With RPBE//r2SCAN+rVV10, we obtain for SiO2(0001) α-quartz surface bearing 9.7 F atoms per square nanometre, after each of 2.8 O atoms per square nanometre was swapped for 2 F atoms (1.44 nm² cell) a shift of the vacuum level from the unmodified surface, relative to the potential deep in the slab of 0.04 eV.
Calculations on Ge(100)-(2×1)-H with H–Ge–Ge–H dimers, after uptake of 12.5 O per nm² (1.28 nm² cell) with r2SCAN+rVV10 (remark: a rebuilt layer, which a real surface needn't reach; this method missed its lab check on level shifts) yield a shift of the vacuum level from the unmodified surface, relative to the potential deep in the slab of 1.65 eV.